{"compound": "SiO2 on Si0.75Ge0.25(001) strained to Si", "system": "Si dangling bond (backed by two Si and one Ge, a centre of the Pb family) with added SH near the interface, 0.9 Å into the Si0.75Ge0.25 from interface 1", "method": "HISS", "remark": "one site in one model; the site was built around H, so may be tight; a lower structure may be missing; its depth differs with its charge; not checked against measurements", "passivation reaction energy (negative if exothermic) exchanging atoms with orthorhombic S8 and H2 molecules (Fermi level at mid-gap of Si0.75Ge0.25) [eV]": -1.70, "passivation reaction energy (negative if exothermic) from H2S, releasing 1/2 H2, Fermi level at mid-gap of Si0.75Ge0.25 [eV]": -1.20}